Simulation summary

amorphous Ta2O5 film surface with an areal OH density of 4.7/nm², reaction O-H* + Ru(EtCp)2 → O-Ru(EtCp)* + EtCpH (Ru(EtCp)2 = bis(ethylcyclopentadienyl)ruthenium) at a full inhibitor layer of trimethoxy(propyl)silane (bound by Si(nPr)(OMe)3 + H* → SiC5H13O2* + CH4O; 1.6 per nm²), less one molecule per cell,, in-plane cell area 1.27 nm² by HSE06-D3(BJ)//r²SCAN+rVV10 (remark: not checked against measurements; from a constrained structure, not a true saddle; one patch of a glass that a learned potential made; the slab has a lower form) => energy of the transition state with respect to the separated reactants -0.17 eV, surface reaction barrier starting from the adsorbed state 1.11 eV, E_TS(inhibited) − E_TS(uninhibited), each at its best site -0.27 eV
bare W(110) surface, reaction HfCp2Cl2 → Hf(C5H5)2Cl* + Cl* (HfCp2Cl2 = dichlorobis(cyclopentadienyl)hafnium) at a full inhibitor layer of acetic acid (bound by AcOH → C2H3O2* + ½ H2; 7.4 per nm²), less one molecule per cell,, in-plane cell area 1.48 nm² by r²SCAN+rVV10 (remark: not checked against measurements; from a constrained structure, not a true saddle; the inhibitors move aside, over an unknown barrier) => energy of the transition state with respect to the separated reactants 1.43 eV, surface reaction barrier starting from the adsorbed state 1.86 eV
amorphous SiO2 film surface with an areal OH density of 4.1/nm², reaction [C5H9O2]* + HfCp(NMe2)3 → NMe2* + [C5H9O2]Hf(C5H5)(NMe2)2 (HfCp(NMe2)3 = (cyclopentadienyl)tris(dimethylamido)hafnium) at a full inhibitor layer of pivalic acid (bound by tBuCOOH + OH* → C5H9O2* + H2O; 2.8 per nm²), less one molecule per cell,, in-plane cell area 1.45 nm² by r²SCAN+rVV10 (remark: not checked against measurements; from a constrained structure, not a true saddle; one patch of a glass that a learned potential made; the slab has a lower form) => energy of the transition state with respect to the separated reactants 0.72 eV, surface reaction barrier starting from the adsorbed state 1.73 eV
CH2-bridged OSG (SiCOH) with CH2 at 25% of the bridging sites (modeled as Si32C16O48H32), reaction Si-O + HF → Si-F + H-O of one molecule with one Si-O bond, at a typical Si–O–Si linkage of 144°, breaking bond 1.62 Å, target Si bonded to 4 O, leaving O to 2 Si by r²SCAN on r²SCAN+rVV10 geometries (remark: barely checked against measurements; the glass is a bond-switching model; probably about 0.2 eV too low, to judge by coupled cluster on molecules) => E(TS) − E(free molecule) − E(empty glass) 1.08 eV, transition-state energy above the molecule's lowest state beside the bond 1.48 eV
Si4O5N2 in non-crystalline form, reaction Si-N + HF → Si-F + H-N of one molecule with one Si-N bond, site selected for a low-energy activated complex, Si–N distance 1.62 Å, first shell of 3 N and 1 O for the attacked Si and 2 Si for the leaving N, Si–N–Si = 142° by PBE0-D3(BJ) on r²SCAN+rVV10 geometries (remark: barely checked against measurements; a learned potential made the glass; probably about 0.2 eV too low, to judge by coupled cluster on molecules; the highest of 3 saddles; the attacked bond doesn't fully break; a higher saddle may lie on the way) => E(TS) − E(free molecule) − E(empty glass) -0.06 eV, transition-state energy above the molecule's lowest state beside the bond 0.41 eV
amorphous Al2O3 film surface with an areal OH density of 7.2/nm², reaction [C5H7O2]* + Mo(C6H6)2 → [C5H7O2]Mo(C6H6)* + C6H6 at a full inhibitor layer of acetylacetone (enol) (bound by Hacac + OH* → C5H7O2* + H2O; 3.6 per nm²), in-plane cell area 1.11 nm² by rev-vdW-DF2//r²SCAN+rVV10 (remark: not checked against measurements; a structure isn't fully relaxed; from a constrained structure, not a true saddle; one patch of a glass that a learned potential made; the slab has a lower form; the top may be a constrained point on the way into the layer; the true top may be higher) => energy of the transition state with respect to the separated reactants 1.37 eV
organosilicate glass (SiCOH) with CH3/Si = 1/3 (Si30C10O55H30 model), reaction Si-CH3 + H2O → Si-OH + CH4 of one molecule with one Si-CH3 bond, average of 3 typical bonds by r²SCAN+rVV10 (remark: barely checked against measurements; the glass is a bond-switching model; probably about 0.2 eV too low, to judge by coupled cluster on molecules) => E(TS) − E(free molecule) − E(empty glass) 1.71 eV, transition-state energy above the molecule's lowest state beside the bond 2.13 eV
pristine TiN(100), reaction [C6H13S]* + Ru(EtCp)2 → EtCp* + [C6H13S]Ru(EtCp) (Ru(EtCp)2 = bis(ethylcyclopentadienyl)ruthenium) at a full inhibitor layer of hexanethiol (bound by HexSH → C6H13S* + ½ H2; 5.6 per nm²), in-plane cell area 1.78 nm² by r²SCAN+rVV10 (remark: not checked against measurements; a surface atom is drawn up, over an unknown barrier; from a constrained structure, not a true saddle; its electronic state is in doubt) => energy of the transition state with respect to the separated reactants 10.20 eV, surface reaction barrier starting from the adsorbed state 10.68 eV
bare Mo(110) surface, reaction Mo(NtBu)2(NMe2)2 → Mo(NtBu)(NMe2)2* + NtBu* (Mo(NtBu)2(NMe2)2 = bis(tert-butylimido)bis(dimethylamido)molybdenum) at a full inhibitor layer of pyridine (bound by pyridine → C5H4N* + ½ H2; 4.6 per nm²), less one molecule per cell,, in-plane cell area 1.54 nm² by r²SCAN+rVV10 (remark: not checked against measurements; from a constrained structure, not a true saddle; its electronic state is in doubt; the inhibitors move aside, over an unknown barrier) => energy of the transition state with respect to the separated reactants 3.94 eV, surface reaction barrier starting from the adsorbed state 4.80 eV, E_TS(inhibited) − E_TS(uninhibited), each at its best site 8.77 eV
amorphous HfO2 film surface with an areal OH density of 6.7/nm², reaction O-H* + HfCpCl3 → O-Hf(C5H5)Cl2* + HCl (HfCpCl3 = trichloro(cyclopentadienyl)hafnium) at a full inhibitor layer of bis(dimethylamino)dimethylsilane (bound by SiMe2(NMe2)2 + H* → SiC4H12N* + C2H7N; 1.7 per nm²), in-plane cell area 1.19 nm² by ωB97M-V//r²SCAN+rVV10 (remark: not checked against measurements; from a constrained structure, not a true saddle; one patch of a glass that a learned potential made) => energy of the transition state with respect to the separated reactants -0.74 eV, surface reaction barrier starting from the adsorbed state -0.09 eV, E_TS(inhibited) − E_TS(uninhibited), each at its best site 0.43 eV
amorphous Si3N4 with 4.3 NH2 and 4.3 NH per nm², reaction [C4H10N]H* + HfCp(NMe2)3 → [C4H10N]Hf(C5H5)(NMe2)2* + HNMe2 (HfCp(NMe2)3 = (cyclopentadienyl)tris(dimethylamido)hafnium) at a full inhibitor layer of butylamine (bound by BuNH2 → C4H11N*; 1.7 per nm²), 1.16 nm² cell by HSE06-D3(BJ)//r²SCAN+rVV10 (remark: not checked against measurements; an unconfirmed saddle; its edge-sharing tetrahedra may be unusually reactive; one patch of a glass that a learned potential made; other bonds change too; the slab has a lower form) => energy of the transition state with respect to the separated reactants -0.01 eV, surface reaction barrier starting from the adsorbed state 1.08 eV
amorphous phosphosilicate with a 1:8 phosphorus-to-silicon atom ratio (represented by Si32P4O74), reaction P-O + H2 → P-H + H-O of one molecule with one P-O bond, one typical site, d(P–O) = 1.55 Å, ∠P–O–Si = 145°, attacked P coordination 4 O, leaving O coordination 1 P + 1 Si by r²SCAN+rVV10 (remark: barely checked against measurements; the glass is a bond-switching model; probably about 0.2 eV too low, to judge by coupled cluster on molecules; the highest of 2 saddles; the H passes by way of another atom; a higher saddle may lie on the way) => E(TS) − E(free molecule) − E(empty glass) 2.22 eV, transition-state energy above the molecule's lowest state beside the bond 2.05 eV